Ta4ReS10 (space group Cm) by r2SCAN+rVV10 -> crystallographic density Dx 7.151 g/cm3, average nearest-neighbour interatomic distance 2.433 Å, cell length a 18.01 Å, cell length b 3.285 Å, cell length c 9.757 Å, β (conventional cell) 98.10 °
InSnCrCl6 (space group P3), +3% shear deformation between [1-100] and [11-20] by HSE06 hybrid DFT -> largest atomic spin magnetic moment 2.839 μB
Ta2Ru4CoNi (space group P4/mmm), uniaxial strain ∥ [001]: -3%, transverse dimensions constant by HSE06 hybrid DFT -> theoretical band-gap energy 0.00 eV
CaRhFeP2 (space group I-4m2) by GGA-PBEsol -> mean density of states in a window of roughly ±0.2 eV centred on EF 0.487 states/eV per atom, VRH shear modulus G 91.72 GPa, Young's modulus E in the Hill approximation 223.6 GPa, second-order elastic constant C11 281.4 GPa, second-order elastic constant C12 108.4 GPa, second-order elastic constant C13 73.76 GPa
C6H8N8S8 (space group C2/m), under an applied pressure of 3 GPa by r2SCAN+D3(BJ) -> atomic volume 11.8 Å³ per atom
half-Heusler DyAuPb by HSE06 hybrid DFT -> net magnetization 1.65 μB/atom
La2Fe2CoPtB4 (space group C222), uniaxial strain ∥ [001]: +1.5%, transverse dimensions constant by vdW-DF3-opt1 -> theoretical band-gap energy 0.00 eV
A15 Nb3Au, uniaxial strain ∥ [001]: +1.5%, transverse dimensions constant by r2SCAN meta-GGA -> mean density of states in a window of roughly ±0.2 eV centred on EF 1.448 states/eV per atom, strain energy 3.779 meV/atom, axial stress under uniaxial loading (tensile positive) 4.954 GPa